DFT results

## AsF4 (P1, triclinic)
mTASK results
calculated direct band gap: 6.965 eV

## Y2WMoSi2C (Cm, monoclinic), -1% uniaxial strain parallel to [001]
PET-OMAD-S (machine-learned potential) results
mean atomic volume: 17 Å3/atom

## SiCl2F3Br (Cmce, orthorhombic), at p = 0.5 GPa
r2SCAN+D3(BJ) results
a-axis length: 6.518 angstrom
b-axis lattice constant: 7.680 angstrom
cell parameter along the c axis: 22.68 angstrom
density: 2.760 g/cm³
average nearest-neighbor distance: 1.892 angstrom
mean bond length between the Br site and its 3 nearest neighbours: 2.347 angstrom

## Pb3Ge2Sn (I-4m2, tetragonal), (001)-plane biaxial strain: -2.25%
HSE06 results
average DOS within approximately ±0.2 eV of the Fermi level: 0.200 states/eV per atom

## LaIn2 (Cmmm, orthorhombic)
HSE06 results
calculated band gap: 0.0 eV

## Sn3Te4 (P2_1/c, monoclinic)
LDA results
average DOS within approximately ±0.4 eV of the Fermi level: 0.512 states/eV per atom

## FeCo5Pd (R3m, rhombohedral)
PBEsol results
formation energy from the elements: 0.1 eV per atom

## SrAl2TiO6 (R32), on the lattice of SrAl2ZrO6
r2SCAN results
calculated band gap: 2.2 eV